DFT results

Formula	Space group	Method	Electron density of states mass [m_e]	Effective density of conduction states at 300 K [per cm³]	Distance to the next conduction band of its spin [eV]	Distance to the conduction bottom of the other spin [eV]	Hole density of states mass [m_e]	Effective density of valence states at 300 K [per cm³]
Ce(H₂PO₂)₃·H₂O	P1̄	r2SCAN+rVV10	25	3.2e+21	0.01	0.85	25	3.2e+21